Calculated properties

Compound, Symmetry, Case, Method, Remark, Result, measured
zinc metasilicate, I-4m2, -, DFT (r2SCAN), -, formation energy -2.37 eV per atom, ZnSiO3 (phase not stated): formation enthalpy = -306.95 kcal/mol (298 K)
LiSm2YTe5, Fddd, -, DFT (r2SCAN), 4f moments left out, magnetic moment 0.00 μB per atom, -
ordered Sn0.5Ge0.5(120) surface, Pnnm, -, DFT (r2SCAN), -, surface energy 0.82 J/m², -
CsAuSn2, Fd-3m, -, DFT (r2SCAN), -, density 6.81 g/cm³; energy above competing phases 27 meV/atom; cohesive energy 2.95 eV/atom; states at Fermi level 0.25 per eV per atom, -
Cs4(CN)I3, Cm, -, DFT (r2SCAN), -, volume 41.4 Å³ per atom, -
NbTeF2, R-3, -, r²SCAN+rVV10, -, formation energy -2.07 eV per atom, -
ZrTiO3, P212121, -, r²SCAN+U, -, magnetic moment 0.10 μB per atom, -
Na2MnFe2(PO4)3, C2/c, -, r²SCAN+U, -, volume 11.1 Å³ per atom, -
NbMnP, Pnma, -, DFT (PBEsol), the magnetic order is undecided, magnetic moment 0.31 μB per atom, -
diindium tritelluride, P6122, -, r²SCANh, -, calculated least direct gap 1.63 eV; calculated band gap with spin-orbit coupling 1.45 eV; density 5.42 g/cm³; energy above competing phases 21 meV/atom, "In2Te3 (F-43m): smallest direct gap = 1.14 eV (298 K); In2Te3 (α, F-43m): band gap = 1.1 eV (298 K); In2Te3 (β, sphalerite, F-43m): density = 5.73 g/cm³"
Ti6IrCu, C2/m, -, DFT (r2SCAN), -, calculated band gap 0.00 eV, -
PtTiF4, P21/c, -, r²SCAN+U, -, formation energy -2.89 eV per atom, -
InSbSiSe5, P21/c, -, r²SCAN+rVV10, -, volume 28.4 Å³ per atom, -
Hf3O4, P21/m, -, DFT (r2SCAN), -, density 10.97 g/cm³; energy above competing phases 54 meV/atom; cohesive energy 7.56 eV/atom; states at Fermi level 0.08 per eV per atom, -
AlGe3N5, Pna21, -, DFT (r2SCAN), -, volume 12.2 Å³ per atom, -
SrHo2Te4, P2/m, -, r²SCAN+rVV10, -, density 6.14 g/cm³; energy above competing phases 20 meV/atom, -
Cr2O3, R-3c, -, DFT (r2SCAN), -, largest atomic moment 2.35 μB; magnetisation 0.00 T; lead of parallel spins over the best other order -72 meV per magnetic atom, "ordered moment = 2.76 μB (corundum, for Cr)"
NiCoO2, Pnnm, -, r²SCAN+U, -, formation energy -1.15 eV per atom, -
HfTcO4, P2/c, -, DFT (r2SCAN), -, volume 11.7 Å³ per atom, -
Cs2KNiF6, I4/mmm, -, r²SCAN+U, -, formation energy -2.67 eV per atom, -
Cs2InBi, Ibca, -, hybrid DFT (HSE06), -, calculated least direct gap 0.61 eV; calculated band gap with spin-orbit coupling 0.61 eV, -
Mn3SiO8, Pmc21, -, r²SCAN+U, -, volume 9.6 Å³ per atom, -
MgAl2Se4, Pnma, -, r²SCAN+rVV10, -, bulk modulus 60 GPa, -
TiFeRhSn, F-43m, "double counting: fixed, bands: r2scan, kelvin: 600", "r²SCAN+DMFT at 600 K with a fixed double counting, paramagnetic", -, paramagnet's gap by DMFT 0.0 eV; paramagnet's largest lasting local moment along one axis by DMFT 1.22 μB; largest instantaneous local moment along one axis by DMFT 1.96 μB, -
CaNdCo2, R3m, -, DFT (r2SCAN), -, density 5.00 g/cm³; states at Fermi level 0.47 per eV per atom, -
VOSe, C2/m, -, r²SCAN+rVV10, -, formation energy -1.62 eV per atom, -
Ca4HfAs4, P-421c, -, DFT (r2SCAN), -, magnetic moment 0.00 μB per atom, -
Pt8ReO4(PO4)(SO4)6, P2, -, hybrid DFT (HSE06), -, calculated band gap 1.52 eV, -
PbSnSe2(10-14) surface, R-3m, -, r²SCAN+rVV10, -, ionization energy 4.23 eV, -
Mg2Zn2SiN4, Pbca, no spin, DFT (r2SCAN), -, density 4.13 g/cm³; cohesive energy 4.11 eV/atom, -
Hg2ZnO3, Pc, -, r²SCAN+rVV10, -, formation energy -0.83 eV per atom, -
Fe2VS4, C2, -, r²SCAN+rVV10, -, density 4.29 g/cm³; energy above competing phases 74 meV/atom; cohesive energy 4.61 eV/atom, -